Computed values

ZrNi2Si2 (space group I4/mmm), W-on-Zr substitution, 1 in 5 / r2SCAN meta-GGA / a 3.683 Å / c 9.778 Å / average distance from the dopant site to its 16 nearest neighbors 2.940 Å / volumetric strain based on volume per atom -2.186 %
Cs2TaCl6 (space group P-3m1) / r2SCAN meta-GGA / ΔE_f -1.9 eV per atom [measured: Cs2TaCl6 (Fm-3m): formation enthalpy -1711 kJ/mol (single crystal, 298 K)]
FeZn2 (001) (space group Cmcm), 10.5 Å film / WC / near-Fermi-level density of states (DOS, window half-width ≈ 0.2 eV) 0.641 states/eV per atom / maximum spin magnetic moment on a single atom 2.511 μ_B
LaPd5Ag2 (space group I4/mmm), (100) surface, 10.4 Å film / MACE-MPA-0 (machine-learned potential) / specific surface energy 1.1 J m⁻²
Mg2RuH6 (space group Fm-3m) / DSH / calculated largest spacing between adjacent energy levels near the Fermi level 5.528 eV / calculated energy gap between occupied and unoccupied states 5.528 eV
ScCoPdZn (space group F-43m), Pt substituting for Pd, 1 in 8 / r2SCAN meta-GGA / a 6.119 Å / average distance from the dopant site to its 8 nearest neighbors 2.657 Å / volumetric strain based on volume per atom 0.078 %
Ag5Cu (space group Amm2), Pt-on-Cu substitution, 1 in 6 / vdW-DF3-opt2 / near-Fermi-level density of states (DOS, window half-width ≈ 0.4 eV) 0.284 states/eV per atom
Fe6Co5Ni (10-10) (space group P-3m1), 3.4 Å film / HSE06 hybrid DFT (remark: doubtful: the result may have an error that comes from the set-up or the analysis) / maximum spin magnetic moment on a single atom 3.364 μ_B
LaAuAs (space group P3m1), neutral C interstitial, 27-atom cell, from the pure elements / vdW-DF-C09 (remark: doubtful: it includes the strain energy of another functional's geometry) / defect formation enthalpy ΔH_f 2.2 eV
Hf3ZrTaS10 (space group P3m1) / r2SCAN+D3(BJ) / near-Fermi-level density of states (DOS, window half-width ≈ 0.4 eV) 0.207 states/eV per atom
Sr6RhGa2 (space group P-62m) / GGA-PBEsol / near-Fermi-level density of states (DOS, window half-width ≈ 0.2 eV) 0.663 states/eV per atom / Voigt–Reuss–Hill shear modulus 12.51 GPa / VRH Young's modulus 32.54 GPa / C11 38.11 GPa / C12 18.14 GPa / C13 22.67 GPa
Sc2CSe (space group R3m), (11-20) surface, 5.6 Å film / TPSS / electron affinity (EA) 2.7 eV
ordered Ba0.5Sr1.5Zn (space group P4mm), La-on-Sr substitution (13-fold site), 1 in 12 / GGA-PBEsol / near-Fermi-level density of states (DOS, window half-width ≈ 0.4 eV) 0.895 states/eV per atom
SnSSe (space group P6_3mc) / r2SCAN+D3(BJ) / average volume per atom 25 Å³/atom
In2Ga2S3Te3, P-on-S substitution (site 1 of 3) in a sheet, 1 in 6 / MACE-MPA-0 (machine-learned potential) / energy of substitution 1.3 eV
Li3AlGa2S6 (space group Cm) / HSE06 hybrid DFT / calculated E_g 2.4 eV
LuNiIn2 (space group Cmcm) / HSE06 hybrid DFT / calculated E_g 0.0 eV
Ba4Zn3Ge (space group Pmm2), neutral Zn-on-Ge antisite, 32-atom cell / GGA-PBEsol / near-Fermi-level density of states (DOS, window half-width ≈ 0.4 eV) 0.836 states/eV per atom
RbI3 (space group Pnma), (010) surface, 13.1 Å film / r2SCAN meta-GGA / ionisation energy 6.1 eV
La2GaAl7 (space group P4mm) / r2SCAN+D3(BJ)-ATM / near-Fermi-level density of states (DOS, window half-width ≈ 0.4 eV) 0.440 states/eV per atom
Ba3NiRu2Ir3As6 (space group F222) / GGA-PBEsol / ΔE_f -0.7 eV per atom
Hg3Zn5S5Se3 (space group P3m1), neutral native Se interstitial, 48-atom cell / r2SCAN meta-GGA / largest displacement of a host atom 1.171 Å
Y3Ru2Ni (110) (space group P4/mmm), 9.5 Å film / r2SCAN+rVV10 / specific surface energy 1.9 J m⁻²
Ca3ScCoO6 (space group R-3c) / BLYP / calculated largest spacing between adjacent energy levels near the Fermi level 1.657 eV / calculated energy gap between occupied and unoccupied states 1.657 eV